First-principles data

Formula	Case	Functional	Remark	Result
4H-SiC	As–Cl defect pair (As_Si–Cl_C), 4H polytype, charge +2, on the Si site with 4 C at 1.89 to 1.90 Å and the C site with 4 Si at 1.89 Å, atom: As with 3 C at 1.91 to 1.92 Å and 2 Si at 2.47 Å, part of the defect	r2SCAN	-	ground-state Bader charge of As 0.66 e
InMe3 adsorbed on GaAs(110), with one OH on each top Ga and one H on each top As	coverage 0.74 per nm², reacted: split into InC2H8O (with H2O from the surface, unbound) and CH3 (on Ga), 1 In-C bond opened	RPBE-D3//r²SCAN+rVV10	not checked against measurements; the surface is metastable, as it has a lower form; other products may be lower	ΔE_ads, reactive, from the gas phase (exothermic < 0) -1.55 eV